Computed values

Mg2TiRh4In (space group P4/mmm)
functional: SCAN+rVV10
E_form: -0.79 eV/atom

La2AgSi3 (space group P-6m2)
functional: PET-OMat-S (machine-learned potential)
E_form: -0.62 eV/atom

MgHg2Zn2Se5 (space group I-4m2)
functional: hybrid DFT (HSE06)
E_form: -0.74 eV/atom

Al2STeSe (space group Cc)
functional: MACE-MPA-0 (machine-learned potential)
E_form: -0.77 eV/atom

TiIr7 (space group Fm-3m)
functional: hybrid DFT (HSE06)
E_form: -0.42 eV/atom

GaAl4N2P3 (space group I-4m2)
functional: DFT-LDA
E_form: -0.76 eV/atom

Ta2V4C3 (space group P3m1)
functional: DFT (PBEsol)
E_form: -0.53 eV/atom

NaC2O2 (space group C2/m)
functional: MACE-MPA-0 (machine-learned potential)
remark: doubtful
E_form: -1.17 eV/atom

RbKPdBr2Cl2 (space group P2/m)
functional: DFT (PBEsol)
E_form: -1.36 eV/atom

NaLiAl2O4 (space group R-3m), 1 + 1 superlattice
functional: DFT (PBEsol)
E_form: -2.73 eV/atom

In2Ga3P3Bi2 (space group R3m)
functional: r2SCAN+SOC
E_form: -0.15 eV/atom

TiZrCrRu (space group P4mm)
functional: OFR2
E_form: -0.27 eV/atom

potassium metaphosphate (space group R3m)
functional: DFT (r2SCAN)
E_form: -2.22 eV/atom
experimental value: KPO3 (monoclinic, P21/c): formation enthalpy -1246 kJ/mol, or -2.583 eV/atom

TiSi2C3 (space group Pmm2)
functional: PET-OMAD-S (machine-learned potential)
E_form: -0.10 eV/atom

Al2BiSbTe4 (space group P2/m)
functional: hybrid DFT (HSE06)
remark: doubtful: it includes the strain energy of another functional's geometry
E_form: -0.10 eV/atom

Ti2Au2InGa3 (space group Fmmm)
functional: DFT (PBEsol)
E_form: -0.39 eV/atom